Calculated properties

Q: What does DFT-r2SCAN give for Co2Fe (space group P4/mmm, no. 123)?
A: The total magnetic moment per atom is 2.21 Bohr magnetons per atom.

Q: What does DFT-r2SCAN give for a (10-10)-oriented surface of Ni2Si2Zn (space group P-3m1, no. 164) (without spin polarization)?
A: The γ_surf is 1.46 J/m2.

Q: What does r²SCAN+U give for MgVF5 (space group C2/c)?
A: The density ρ is 3.30 g/cc and the formation energy with respect to competing phases is 91 meV/atom.

Task: estimate the DFT-r2SCAN result for AlCoFe14 (space group Cmmm, no. 65).
Answer: total magnetic moment per atom 2.39 Bohr magnetons per atom

Task: estimate the r²SCAN+U result for Na3CrF6 (space group P21/c).
Answer: ΔH_f -3.08 eV per atom

Q: What does DFT-r2SCAN give for AsErOZn (space group P4/nmm, no. 129)?
A: The shear elastic modulus is 40 GPa and the Young's modulus of elasticity is 104 GPa.

Task: estimate the DFT-PBEsol result for Ruddlesden-Popper Al2La2O7Sr.
Answer: total magnetic moment per atom 0.00 Bohr magnetons per atom

Q: What does r²SCAN+rVV10 give for the (111) surface of K2WSe4 (space group Pnma)?
A: The γ_surf is 0.24 J/m2.

Q: What does r²SCAN+DMFT at 600 K with a fixed double counting, paramagnetic give for B20 CrGe (space group P213) (double counting: fixed, bands: r2scan, kelvin: 600)?
A: The gap in the paramagnetic DMFT spectral function is 0.0 eV, the largest long-time local moment (z component, paramagnetic DMFT) is 0.78 Bohr magnetons and the maximum instantaneous local moment along a single axis (DMFT) is 2.14 Bohr magnetons.

Q: What does DFT-r2SCAN give for V5Se2S6 (space group C2/m)?
A: The ΔH_f is -1.15 eV per atom.

Q: What does DFT-r2SCAN give for NaAg4F5 (space group I4/m)?
A: The shear elastic modulus is 14 GPa and the Young's modulus of elasticity is 40 GPa.

Task: estimate the DFT-r2SCAN result for Al2Ca3P4 (space group C2/c, no. 15).
Answer: theoretical band gap 1.56 eV